First-principles data

[TASK] C interstitial at SiO2/4H-SiC interfaces on the two polar faces, 2.2 Å into the amorphous SiO2 from interface 2, the C face, (000-1), of 4H-SiC against SiO2, bonded to 2 O + 1 Si at charge +2, bonded to 1 O + 2 Si at charge -2 (remark: one site in one model; shallow levels aren't counted; includes a wider rearrangement of the stack): equilibrium charge state for EF = E_VBM of 4H-SiC = 1 e, q(EF = EC), 4H-SiC = 0.00 e